| Crystal | Case | Functional | Remark | Binding energy of the Ta 4f7/2 photoemission line (zero at the Fermi level, calibrated using one measured line) [eV] |
|---|---|---|---|---|
| bare θ-TaN(0001), ending in Ta | surface Ta atom (bonded to 3 N, and to Cl of the adsorbate; level with the adsorbate-free surface's top heavy atom; one of 6 alike) beside reacted MoCl5 (split into Cl2Mo (on Ta) and 3 × Cl (on Ta)), coverage 1.12 per nm² | r²SCAN ΔSCF on r²SCAN+rVV10 geometries | its lab check passed, but had no case like this; the surface is metastable, as it has a lower form; its calibration, in a metal, may not carry over; other products may be lower | 22.94 |